## SiC [P63/mmc], (10-10) surface, 9.9 Å film
GGA-PBE results
mean distance to the closest neighbouring atom: 2.005 angstrom
vertical distance between the film's topmost and bottommost nuclei: 8.926 angstrom
shortest nearest-neighbor distance: 1.970 angstrom